La2Ir2Ni [Immm] was studied in r2SCAN+rVV10, where its volume equals 21 Å³ per atom.
Within DFT-PBEsol, Pd₄AuCuSn₂ [Amm2, no. 38] is found to have a volume of 16 Å³ per atom.